Simulation summary

Within rev-vdW-DF2, the (131) face of orthorhombic ScSi (scandium monosilicide) in Cmcm (outer planes as cut: Si2/Sc/Sc/Si2 at depths of 0.0/0.4/1.7/2.1 Å, axes: 4.0 × 9.9 × 3.7 Å) (remark: not checked against measurements) is found to have an E_vac − E_F of 4.59 eV.

Se-site As in free-standing 1T-ZrSe₂ single layer was studied in r²SCAN+rVV10 (remark: a shallow level, mostly set by the cell's size; depends on the cell's size; one charge is never the lowest in HSE06 (negative U); such values missed their lab check), where its (0/-1) defect level above the top of the valence band equals 0.19 eV, its (0/-1) defect level below the bottom of the conduction band equals 0.65 eV and its (0/-1) transition level referenced to vacuum equals -5.80 eV.

layered hexagonal phase of ZnO with a cadmium cation fraction of 50%, constrained to stay flat (stress-free, one quasi-random Zn24Cd24O48 cell) was studied in HSE06 on r²SCAN+rVV10 geometries (remark: not checked against measurements), where its energy relative to the wurtzite-type (B4) structure equals 88.7 meV per formula unit.

One Ar atom in glassy AlN (at one cell's bottleneck, centred 1.41 Å from the nearest atom of the undisturbed glass, closest contact Ar to Al 2.11 Å) was studied in r²SCAN+rVV10 (remark: a learned potential made the glass; bonds of the glass change; one of the path's saddles is unconfirmed, so the barrier may be too low; a lower path may be missing), where its hopping distance for the barrier crossing equals 0.8 angstrom, its largest net atomic displacement in the glass network on barrier crossing equals 1.5 angstrom, its energy barrier for that single jump from its higher-energy side at coarser settings equals 1.77 eV and its ΔE‡ for that one hop from the deeper to the shallower site (coarser settings) equals 2.35 eV.

the P-O bond-breaking step in PSG wet etching by water alone (cluster model PO(OH)₂-OPO(OH)₂) (3 further explicit waters, in pure water, direct path with no adduct) was studied in LC-ωPBE-D3(BJ)/SMD//B3LYP-D4 (remark: this method missed its lab check; the change with temperature is unreliable), where its log10 of the reaction rate per bond in 1/s from the Eyring equation for pure water at 80 °C equals -2.3 and its log10 of the reaction rate per bond in 1/s from the Eyring equation for pure water at 160 °C equals 0.5.

Within transition-state theory on r²SCAN+rVV10, the reaction O-[C3H9Si]* + Hf(NMe2)4 → O-Hf(NMe2)3* + [C3H9Si]NMe2 (Hf(NMe2)4 = tetrakis(dimethylamido)hafnium) at a full inhibitor layer of (dimethylamino)trimethylsilane (bound by SiMe3(NMe2) + H* → SiC3H9* + C2H7N; 2.5 per nm²), less one molecule per cell, on a-HfO₂ with an OH site density of 6.7 sites/nm² (1.19 nm² cell, gas at 10 Pa) (remark: not checked against measurements; from a constrained structure, not a true saddle; one patch of a glass that a learned potential made; other bonds change too; with estimated vibrations) is found to have a log10 of the site-normalised net rate (s⁻¹) at 150 °C, parallel reactions not considered of -15.1, a log10 of the site-normalised net rate (s⁻¹) at 250 °C, parallel reactions not considered of -13.7 and a log10 of the site-normalised net rate (s⁻¹) at 350 °C, parallel reactions not considered of -12.7.

An O atom (bonded to 3 Hf at 2.06 to 2.15 Å; 4.6 Å into the monoclinic HfO2(010) from the electrode's outer plane) in a stack of monoclinic HfO2(010) between W(110) electrodes with 5.6 more O per nm² was studied in PBEsol ΔSCF on r²SCAN geometries (remark: atoms' shifts narrowly missed their lab check; one small model of the interface; the shift's zero is unsure by a few tenths of an eV), where its oxygen 1s binding energy minus its average over the monoclinic HfO₂(010) region 3 to 5.5 Å away from the metal equals -0.26 eV, its initial-state component of the O 1s binding-energy shift, referenced to the average peak position in m-HfO₂(010) between 3 and 5.5 Å from the metal equals -0.26 eV and its O 1s core-level shift (CLS), final-state part only, relative to the mean BE 3–5.5 Å from the metal in the monoclinic HfO₂(010) layer equals 0.00 eV.

Within r2SCAN meta-GGA, interstitial oxygen in amorphous indium zinc oxide (In:Zn = 1:1) (at a site where it rests at charge 0 as a peroxide ion, with O bonded to Zn at 2.04 Å, In at 2.21 Å, Zn at 2.27 Å, and O bonded to Zn at 2.07 Å, In at 2.17 Å, Zn at 2.28 Å, Fermi level at the conduction band minimum, against ½O2) (remark: a learned potential made the glass; not checked against measurements, and a related check on crystals missed; a single hole may be bound too weakly; one site in one model) is found to have a formation energy at charge -1 of 0.12 eV.

Within HSE06-D3(BJ)//r²SCAN+rVV10, the reaction SiH4(g) + Cl* → H* + SiH3Cl(g) (exchange with a surface group; the two bonds swap partners) at a surface Si atom on chlorine-terminated Si(001)-2×1 surface with one germanium atom just beneath the reaction site (2.36 nm² cell) (remark: not checked against measurements) is found to have an activation barrier from the adsorbed state of 1.55 eV, an E_TS − E(separated reactants) of 1.37 eV and a reverse barrier from the adsorbed products of 1.35 eV.

CH₃O* → CH₃* + O* on the Si-terminated NbSi₂(101̄2) surface was studied in rev-vdW-DF2 (remark: not checked against measurements; the surface itself rearranges), where its reaction energy with each species adsorbed separately equals -1.26 eV.

The reaction O-H* + B2H6 → O-B2H5* + H2 on dried amorphous SiO2, with strained, exposed Si and 1.4 free OH per nm² (1.45 nm² cell, gas at 10 Pa) was studied in transition-state theory on rev-vdW-DF2//r²SCAN+rVV10 (remark: this method missed its lab check on sticking probabilities; one patch of a glass that a learned potential made; other bonds change too; the slab has a lower form; with estimated vibrations), where its log10 of the rate constant from the adsorbed state in s⁻¹ at 250 °C equals 0.7.

Within r²SCAN ΔSCF on r²SCAN+rVV10 geometries, a Si atom (bonded to 2 N and 2 C) of intact adsorbed SiMe2(NMe2)2 on bare Ir(111) slab (coverage 0.98 per nm²) (remark: not checked against measurements; the hole is probably overscreened in this small cell) is found to have a core-level Si 2p3/2 binding-energy shift (relative to Si bonded to 2 N and 2 C in gaseous SiMe2(NMe2)2, after adding the adsorbate-free surface's work function) of 1.41 eV and a final-state (screening) part of the Si 2p3/2 shift (relative to Si bonded to 2 N and 2 C in gaseous SiMe2(NMe2)2, after adding the adsorbate-free surface's work function) of -1.89 eV.